Calculated properties

Q: What does Boltzmann equation in r²SCAN, with Ga's mass set to 54.9 give for wolframite-type gallium tantalate (temperature: 300, mass of: Ga, mass: 54.9)?
A: The orientation-averaged phonon thermal conductivity at 300 K from the Boltzmann transport equation using r²SCAN and a modified mass for one element is 9.48 W/mK, the r2SCAN Boltzmann-transport lattice thermal conductivity κ_l along the best-conducting direction at 300 K after mass substitution on one element is 11.62 W/mK, the lowest directional κ_L at 300 K (r2SCAN, phonon BTE, mass of one element altered) is 6.83 W/mK, the lattice thermal conductivity anisotropy κ_max/κ_min at 300 K with one element's mass changed (BTE, r2SCAN) is 1.70, the r2SCAN BTE isotope-pure κ_ph at T = 300 K, averaged over directions, with one element assigned a different mass is 9.50 W/mK and the mean fractional linewidth ⟨Γ/ω⟩ at T = 300 K from the phonon BTE (r2SCAN, one element assigned a different mass) is 1.76 %.

Q: What does a fit to the RPA's screening (on r²SCAN's bands) give for Mg₄Te₃S [#25]?
A: The screening parameter μ is 1.11 Å⁻¹.

Q: What does r²SCAN+rVV10 give for YTeBr [#59]?
A: The density ρ is 4.74 g cm⁻³, the formation energy with respect to competing phases is 17 meV per atom and the cohesive energy per atom is 4.64 eV atom⁻¹.

Task: estimate the strained cells' levels (r²SCAN, without spin-orbit coupling) result for LaAsP₄ [#11].
Answer: deformation potential constant E_1 for electrons 2.5 eV

Task: estimate the r2SCAN meta-GGA result for the (111) face of GaTaBr₈ [#63].
Answer: ionization energy 7.32 eV

Task: estimate the Boltzmann equation in r²SCAN, with K's mass set to 1 result for KYGeS₄ [#4] (temperature: 300, mass of: K, mass: 1.0).
Answer: orientation-averaged phonon thermal conductivity at 300 K from the Boltzmann transport equation using r²SCAN and a modified mass for one element 2.22 W/mK, r2SCAN Boltzmann-transport lattice thermal conductivity κ_l along the best-conducting direction at 300 K after mass substitution on one element 3.26 W/mK, lowest directional κ_L at 300 K (r2SCAN, phonon BTE, mass of one element altered) 0.92 W/mK, lattice thermal conductivity anisotropy κ_max/κ_min at 300 K with one element's mass changed (BTE, r2SCAN) 3.52, r2SCAN BTE isotope-pure κ_ph at T = 300 K, averaged over directions, with one element assigned a different mass 2.23 W/mK and mean fractional linewidth ⟨Γ/ω⟩ at T = 300 K from the phonon BTE (r2SCAN, one element assigned a different mass) 2.95 %

Task: estimate the phonons at Γ and the response to a field (r²SCAN) result for Zn2SnGeP4 [I-4].
Answer: DC dielectric constant specified in the AMSET settings 12.6 and effective PO phonon energy ħω_PO 42 meV

Q: What does r2SCAN meta-GGA give for strontium orthogermanate (Sr₂GeO₄) [#164]?
A: The total magnetic moment per atom is 0.00 Bohr magnetons per atom.

Q: What does r²SCAN, with independent particles give for TaNb₂Au [#65] (gap: HSE06)?
A: The layer thickness d (OD = 3, λ = 193 nm) is 37 nm, the Re(ñ) of the film at 193 nm is 1.44 and the film extinction coefficient at 193 nm is 2.87.

Q: What does r²SCAN+U give for Li2NiMn(PO4)2 [P21/m]?
A: The largest local moment is 4.23 μB, the saturation magnetisation μ_0M_s is 0.00 T and the E(lowest non-FM order) − E(FM) is -14 meV per magnetic atom.

Q: What does r²SCAN, at 300 K with vibrations give for Zr₄GeSi₃ [#11]?
A: The phonon-corrected volume V at 300 K from the r2SCAN meta-GGA is 18.09 Å³/atom.

Task: estimate the r2SCAN meta-GGA result for the (011̄5) face of V₅Al₂C₃ [#166].
Answer: surface energy σ 2.39 J/m²